Computed values

* vacancy of oxygen at the 180-degree domain wall on (010) in polar orthorhombic (Pca21) Hf0.5Zr0.5O2, with the tetragonal pattern reversed and the polar layers in register, which is locally Pbca, cations ordered in planes that alternate along c, charge +1, defect at (0.25, 0.75, 0.25) of the non-polar parent's cell, 3-fold O site, one defect per 53 Å² of wall: r2SCAN+rVV10 (remark: not checked against measurements; uncorrected for its images' field, which can attract the wall) binding energy of the defect to the domain wall, positive for attraction 0.000 eV, energy difference between the two domains (absolute value) 0.000 eV
* Ru at the Σ5 (210)[001] symmetric tilt grain boundary in bcc Mo, substituting on the most compressed Mo site, one solute atom per 0.89 nm²: DFT (r2SCAN) (remark: this method missed its lab check) ΔE_seg (bulk Mo substitutional reference, negative = exothermic segregation) -0.74 eV
* Sn-segregated Cu(111)/wz-AlN(0001) coincidence interface, Al-terminated, one solute atom per 0.72 nm², matched at 13:9 surface cells, rotated by 13.9°, AlN strained by -2.2% and -2.2%: DFT (r2SCAN) (remark: not checked against measurements; an idealized interface, with no sites tried inside the AlN; the conductor would break within itself first; includes a transfer of charge that parted faces wouldn't have) ΔE_seg (free surface) for a solute moving from a bulk Cu substitutional site onto the AlN fracture surface, negative if bound -1.40 eV
* HfS2 bilayer with antiparallel layers shifting laterally from AbC AcB to AbC BaC stacking order, under a vertical pressure of 8 GPa, sites lettered from the bottom, anions in capitals: r2SCAN+rVV10 (remark: not checked against measurements) lattice const. (fixed to the 1L value) 3.627 Å, Δ(V_vac,top − V_vac,bottom) 3.7 mV, switchable vertical polarization in 2D (half the absolute difference in areal dipole density between the two states) 0.016 pC/m, energy barrier for interlayer sliding 54.38 meV per unit cell, area-normalized sliding barrier 4.773 meV/Å^2, peak interlayer shear stress τ_max 1139 MPa
* InP (110) surface, bare before adsorption, with 8.2 × 10¹⁴ Cl atoms/cm² adsorbed, reaction 1/2 Cl2(g) → Cl(surface), 1.47 nm² cell: r2SCAN+rVV10 (remark: this method missed its lab check on metals; a rebuilt layer, which a real surface needn't reach) mean ΔE_rxn from zero up to this coverage -1.81 eV, incremental reaction energy, averaged from 5.4 per nm² up to this coverage -1.45 eV
* dissociative attachment of a free electron to SOF2 (gas phase, products SOF⁻ and F): PBE0-D3(BJ)//ωB97X-D3(BJ) (remark: not checked against measurements) thermochemical onset at 0 K 2.66 eV
* hydroxylated monoclinic ZrO2(-111) facet bearing 4.5 bridging OH groups per square nanometer, reaction [C4H10O3P]H* + Hf(NMe2)4 → [C4H10O3P]Hf(NMe2)3* + HNMe2 (Hf(NMe2)4 = tetrakis(dimethylamido)hafnium) at a full inhibitor layer of butylphosphonic acid (bound by BuPO3H2 + OH* → PC4H10O3* + H2O; 4.5 per nm²), less one molecule per cell,, 1.33 nm² cell, gas at 10 Pa: transition-state theory on HSE06-D3(BJ)//r2SCAN+rVV10 (remark: not checked against measurements; from a constrained structure, not a true saddle; the reference layer relaxed to a lower form; the top may be a constrained point on the way into the layer; with estimated vibrations) Arrhenius activation energy at 250 °C, relative to the adsorbed state 0.15 eV, common logarithm of the forward reaction rate coefficient (per second, from the adsorbed state) at 250 °C 5.6, log10 of the reactive sticking coefficient at 250 °C -5.9
* MoSi2(110) surface step SiH2F2(a) → SiHF2(a) + H(a) (tetragonal phase, Mo/Si-terminated): harmonic transition-state theory on r2SCAN+rVV10//rev-vdW-DF2 (remark: the same calculation in rev-vdW-DF2 missed its lab check on barriers; it probably has a faster way to split) log10(k1/s⁻¹), forward step, T = 200 °C 12.1, log10(k1/s⁻¹), forward step, T = 300 °C 12.4, log10(k1/s⁻¹), forward step, T = 400 °C 12.6, common logarithm of the rate constant of the back reaction in s⁻¹ per site, at 300 °C and unit coverages 13.1, reactive sticking coefficient at 300 °C (log10) 0.0
* gas-phase reaction InH2(OMe) → InH(OMe) + H: a collision-limit estimate on ωB97M(2)//PBE0-D3(BJ) (remark: not checked against measurements) log10(k∞,max/s⁻¹) at 200 °C -15.1, log10(k∞,max/s⁻¹) at 300 °C -9.5, log10(k∞,max/s⁻¹) at 400 °C -5.5
* one Ir atom on free-standing monolayer 1H-MoS2 with two neighbouring empty S columns: RPBE on r2SCAN+rVV10 geometries (remark: the same calculation in r2SCAN+rVV10 missed its lab check) binding energy at the global-minimum site with respect to the free atom, positive if bound 4.59 eV, energy at the top of the pass-through barrier, relative to the atom far from the sheet -3.72 eV, energy at the global minimum site vs. adatom on the pristine sheet -2.15 eV, energy change from an adatom on the pristine sheet to the transition state for crossing the sheet -1.28 eV
* hydroxylated bixbyite In2O3(111), with 3.4 bridging OH per nm², band of the antisymmetric Hf-Cl stretch of Cl bonded to Hf (mixed with the skeletal bend at In bonded to six O; the higher in wavenumber of 2 such; one mode per cell) at the reacting site after the step O-H* + HfCl4 → O-HfCl3* + HCl, 1.8 nm² cell: r2SCAN+rVV10 (remark: such values missed their lab check in r2SCAN+rVV10; the product may have lower forms; less sure, as it couples to atoms that were held) ν̃_harm 372 cm⁻¹, harmonic freq. (deuterated, H → D) 357 cm⁻¹
* iron-doped HfO2, monoclinic P21/c polymorph, 12.5% cation-site substitution, 3.12% of O sites vacant as compensation, stress-free, one quasi-random Hf28Fe4O62 cell: DFT (LDA) (remark: not checked against measurements; the gap is narrow, which makes responses unsure) ⟨ε∞⟩ 5.30
* antipolar Pbca HfO2 (010) slab in vacuum (6 cation layers), indexed on a 10.0 × 5.2 × 5.0 Å cell, in-plane lattice relaxed, with areas as cut, bare: r2SCAN+rVV10 (remark: not checked against measurements) effective coordination number (ECN) in cation layer 1 from the surface, top and bottom averaged 5.1, effective coordination number (ECN) in cation layer 2 from the surface, top and bottom averaged 6.7, effective coordination number (ECN) in cation layer 3 from the surface, top and bottom averaged 6.9
* a-InGaZnO4 obtained at a quenching rate of 3 K ps⁻¹, 13 O atoms (those within 4 Å of the defect) at an O vacancy holding one H (charge +1; as H on metal; the missing O was bonded to 3 In and 1 Zn; nearest metals Zn at 2.0 Å, In at 2.0 Å, In at 2.7 Å, In at 3.1 Å and Ga at 3.3 Å): DFT (r2SCAN) (remark: not checked against measurements; a learned potential made the glass; without the cell's charged background, about 0.2 eV higher per unit of positive charge) initial-state contribution to the mean oxygen 1s binding-energy shift from the same atoms in the absence of the defect 0.04 eV
* pristine Cu(100), surface Cu atom (bonded to 8 Cu, and to O of the adsorbate; 0.1 Å above the adsorbate-free surface's top heavy atom; one of 4 alike) beside reacted O3 (split into O (on Cu) and O2 (on Cu)), coverage 0.99 per nm²: r2SCAN on r2SCAN+rVV10 geometries (remark: other products may be lower) initial-state Bader charge of Cu (no core hole) 0.24 e, QTAIM charge of Cu in the presence of the core hole, including the hole's charge 0.71 e
* the reaction Ti(CH3)* → Ti* + CH3* on Si-terminated TiSi(210) (axes b < c < a): r2SCAN+rVV10//rev-vdW-DF2 (remark: the same calculation in rev-vdW-DF2 missed its lab check) Ea from the adsorbed reactant 1.04 eV
* Si27C18O45H54 supercell representing low-k OSG (SiCOH) with 2 terminal methyls per 3 Si, reaction Si-O + CH3OH → Si-OCH3 + H-O of one molecule with one Si-O bond, lowest found in a search over such bonds: PBE0-D3(BJ) on r2SCAN+rVV10 geometries (remark: the same calculation in r2SCAN+rVV10 missed its lab check on reaction energies; the glass is a bond-switching model) reaction energy ΔE referenced to the isolated molecule and the bare glass, negative if favorable -0.51 eV
* beta1-Cu3Al, (001) top surface, current in that plane and perpendicular to [110], single crystal with fully diffuse surfaces: r2SCAN + a Boltzmann size-effect model (remark: not checked against measurements; its bulk resistivity comes from a calculation that missed its lab check; the phonons aren't converged; the lattice has imaginary phonons at 295 K in one or more functionals) resistivity of a 5 nm wide square wire at 295 K 20.2 micro-ohm cm, resistivity of a 10 nm wide square wire at 295 K 12.0 micro-ohm cm, resistivity of a 20 nm wide square wire at 295 K 7.92 micro-ohm cm
* amorphous Al2O3 surface with an OH density of 7.2 nm⁻², Mo(CO)6 adsorbed on a full inhibitor layer of trichloro(propyl)silane (bound by Si(nPr)Cl3 + H* → SiC3H7Cl2* + HCl; 2.7 per nm²), less one molecule per cell,, 1.11 nm² cell: transition-state theory on HSE06-D3(BJ)//r2SCAN+rVV10 (remark: not checked against measurements; one patch of a glass that a learned potential made; the slab has a lower form; with estimated vibrations) Arrhenius activation energy Ea,des for desorption of the intact molecule, T = 250 °C 0.81 eV, base-10 logarithm of the rate constant for desorption of the intact molecule in s⁻¹ at 150 °C 6.7, base-10 logarithm of the rate constant for desorption of the intact molecule in s⁻¹ at 250 °C 8.6, base-10 logarithm of the rate constant for desorption of the intact molecule in s⁻¹ at 350 °C 9.8
* an isolated pair of neutral Cd and Sn atoms, lowest electronic state found, head-on collision, by centre-of-mass energy: scalar-relativistic r2SCAN (remark: not checked against measurements) distance of closest approach at 1000 eV 0.721 Å, distance of closest approach at 3000 eV 0.521 Å
* α-quartz silica, defect pair of a N-on-O substitution and an As-on-Si substitution, charge -1, spin 1/2, about C1 symmetry, nucleus: Si with 4 O at 1.61 to 1.62 Å, 3.14 Å from the atom with the most spin: hybrid DFT (HSE06) (remark: this charge is never the stable one; the isotropic part lacks core polarization) ²⁹Si isotropic hyperfine coupling constant -24.2 MHz, ²⁹Si anisotropic HFCC A_aniso (A∥ = A_iso + 2A_aniso) -1.35 MHz
* adsorbate-free Si(001)-(2x1), band of the twist of SiH2 bonded to C and Ge (mixed with the rock of CH3 bonded to Si; one mode per cell) at the reacting site after the step SiH3CH3(g) → SiH2CH3* + H* (at neighbouring atoms of two dimers in one row (bare Ge and bare Ge)), 2.4 nm² cell: rev-vdW-DF2 (remark: the product may have lower forms) ν̃_harm 582 cm⁻¹
* reaction cyclo[CCCHCHCH]* → CCHCHCHC* on Si-terminated C49-TiSi2(021) (axes a < c < b): harmonic transition-state theory on optB88-vdW//rev-vdW-DF2 (remark: the same calculation in rev-vdW-DF2 missed its lab check on barriers; a much lower path may exist) log10(k1/s⁻¹), forward step, T = 200 °C -0.6, log10(k1/s⁻¹), forward step, T = 300 °C 2.0, log10(k1/s⁻¹), forward step, T = 400 °C 3.8, log10 of the reverse rate constant in s⁻¹ at 300 °C 3.5
* iridium (Ir) [Fm-3m, #225], in uniaxial strain normal to (100), lateral lattice held: DFT (r2SCAN) (remark: not checked against measurements; approximate; only a few wavevectors were tested) ideal strength (true stress, limited by phonon instability) 49.1 GPa, tensile ε_eng at instability onset 11.7 %
* InAs [F-43m], intrinsic stacking fault on (111), in a short supercell: DFT (r2SCAN) (remark: this method missed its lab check on alloys) planar fault energy 28.4 mJ/m²
* polar o-ZrO2 co-doped with cation-site Gd (12.5%) and anion-site F (6.25%), stress-free, one quasi-random Zr28Gd4O60F4 cell, single domain, axis 1 the long one and 3 along the polarization as counted from fluorite: DFT (r2SCAN) (remark: not checked against measurements) e33 -1.26 C/m², e31 -1.60 C/m², e32 -1.47 C/m², e15 -0.24 C/m², e24 0.66 C/m²
* gas-phase dissociation SiH3CH2SiH2Me → SiH3CHSiH2CH3 + H, parent molecule: 1,3-disilabutane: ωB97M-V//ωB97X-D3(BJ) (remark: not checked against measurements) dissociation energy at 0 K 4.20 eV
* beta-gallium oxide, defect pair of a native O interstitial and a Ge-on-Ga substitution, charge -1, on the Ga site with 4 O at 1.84 to 1.87 Å: DFT (r2SCAN) Bader charge of one O atom 0.9 Å from the defect center -1.31 e, Bader charge of one O atom 1.9 Å from the defect center -1.30 e, O Bader charge (mean of 2 atoms, 2.0 Å from defect centre) -1.31 e, Bader charge of one Ga atom 2.2 Å from the defect center 1.95 e, Bader charge of one Ga atom 2.3 Å from the defect center 1.98 e, Bader charge of one O atom 2.8 Å from the defect center -1.29 e
* antipolar orthorhombic (Pbca) HfO2 with Al on 12.5% of the cation sites and compensating vacancies on 3.12% of the O sites, with the dopants filling adjacent cation planes in turn, normal to the polar phase's a axis, stress-free, Hf28Al4O62 cell: r2SCAN+rVV10 (remark: not checked against measurements) ΔE vs. Pca2_1 -0.1 meV per formula unit
* SiO2 on Si0.75Ge0.25(001) strained to Si, Si atom (bonded to 1 F at 1.58 Å and 3 O at 1.58 to 1.62 Å; bonded to the added F; 4.4 Å into the amorphous SiO2 from the interface) at an O vacancy with added F (charge 0; spin moment 1 μB; 3.8 Å into the amorphous SiO2 from the interface) in a stack: HSE06 ΔSCF (remark: atoms' shifts narrowly missed their lab check; one small model of the interface; the alloy is an ordered stand-in; the mean of any spin-split line; the frozen core made Si's shifts 12% too large in test molecules) XPS binding-energy shift of Si 2p from the same atom's defect-free value 0.58 eV
* gaseous AlCl2(NMe3), name: dichloro(trimethylamine)aluminium: ωB97M-V without VV10//ωB97X-D3(BJ) (remark: not checked against measurements) mean static electronic polarisability 16.2 Å3
* the reaction cyclo[C(C)CHCHCHCH]* → cyclo[C(C)CCHCHCH]* + H* on Rh(211): rev-vdW-DF2 (remark: this method missed its lab check) Ea from the adsorbed reactant 0.82 eV